When B2 MnPt (Pm-3m, No. 221) is calculated with LDA (remark: not the ground state), the net moment is 2.15 μB per atom.

We ran PET-MAD-S 1.6 (machine-learned potential) on ordered Ge<sub>0.25</sub>Si<sub>0.75</sub>O<sub>2</sub> (Immm, No. 71) (-0.75% biaxial strain in the (001) plane) and found that its volume is 8.1 Å³ per atom.